| Compound | System | Theory | Remark | Result |
|---|---|---|---|---|
| bond scission of adsorbed BHOH that gives BOH* and H* on molybdenum (111) | - | optB88-vdW//rev-vdW-DF2 | the same calculation in rev-vdW-DF2 missed its lab check | activation barrier from the adsorbed reactant 0.27 eV |
| RuO<sub>3</sub>* → RuO<sub>2</sub>* + O* on Ru(0001) precovered with 5.9 I/nm² | 1.02 nm² of surface per periodic cell | r2SCAN+rVV10//rev-vdW-DF2 | the same calculation in rev-vdW-DF2 missed its lab check on clean surfaces' barriers; the saddle has no imaginary mode on a rigid slab | activation barrier from the adsorbed reactant 0.00 eV; reverse activation barrier from the separately adsorbed products 1.38 eV; energy of the transition state less that on the clean surface, both relative to the gas 2.00 eV |